Simulation summary

With r2SCAN+rVV10, we obtain for an isolated slab with 8 metal-atom layers built from bulk ferroelectric Pca21 HfO2 in the (011) orientation (c as the polar axis, unpassivated) (remark: not checked against measurements; it may have no barrier to the lower form; only metastable) an average bond distance in metal layer 1 counting from the positively polarised surface of 2.066 angstrom, an average bond distance in metal layer 2 counting from the positively polarised surface of 2.135 angstrom, an average bond distance in metal layer 3 counting from the positively polarised surface of 2.112 angstrom, an average bond distance in metal layer 4 counting from the positively polarised surface of 2.104 angstrom, an average bond distance in metal layer 5 counting from the positively polarised surface of 2.112 angstrom and an average bond distance in metal layer 6 counting from the positively polarised surface of 2.123 angstrom. Calculations on the 6-cation-layer free-standing (0001) slab of hexagonal wurtzite AlN (P63mc) (2×2 in-plane supercell, A = 33 Å², 1 NH2⁻ added to the positive termination and an equal number of H⁺ to the negative one) with r2SCAN+rVV10 (remark: not checked against measurements; without spin, though a triplet is lower in r2SCAN+rVV10; it may have no barrier to the lower form; only metastable) yield an average bond distance in metal layer 1 counting from the positively polarised surface of 1.887 angstrom, an average bond distance in metal layer 2 counting from the positively polarised surface of 1.871 angstrom, an average bond distance in metal layer 3 counting from the positively polarised surface of 1.869 angstrom, an average bond distance in metal layer 4 counting from the positively polarised surface of 1.872 angstrom, an average bond distance in metal layer 5 counting from the positively polarised surface of 1.868 angstrom and an average bond distance in metal layer 6 counting from the positively polarised surface of 1.851 angstrom. Calculations on an isolated slab with 6 metal-atom layers built from bulk P42/nmc ZrO2 in the (110) orientation (hkl in the 3.6 × 3.6 × 5.2 Å cell setting, 1 HCl/26 Å² adsorbed on each face) with r2SCAN+rVV10 (remark: not checked against measurements; it may have no barrier to the lower form; sensitive to the arrangement of H; only metastable) yield a mean cation–anion bond length in cation layer 1 (numbered from the higher-vacuum-level side) of 2.158 angstrom, a mean cation–anion bond length in cation layer 2 (numbered from the higher-vacuum-level side) of 2.145 angstrom, a mean cation–anion bond length in cation layer 3 (numbered from the higher-vacuum-level side) of 2.157 angstrom, a mean cation–anion bond length in cation layer 4 (numbered from the higher-vacuum-level side) of 2.158 angstrom, a mean cation–anion bond length in cation layer 5 (numbered from the higher-vacuum-level side) of 2.126 angstrom and a mean cation–anion bond length in cation layer 6 (numbered from the higher-vacuum-level side) of 2.153 angstrom. Calculations on a free-standing fluorite (Fm-3m) CeO2(100) slab with 6 cation layers (surface oxygen replaced by chlorine (2 Cl per O), 1 O exchanged per side per 29 Å²) with r2SCAN+rVV10 (remark: not checked against measurements) yield a mean cation–anion bond length in cation layer 1 (numbered from the surface, average of the two faces) of 2.369 angstrom, a mean cation–anion bond length in cation layer 2 (numbered from the surface, average of the two faces) of 2.347 angstrom and a mean cation–anion bond length in cation layer 3 (numbered from the surface, average of the two faces) of 2.349 angstrom.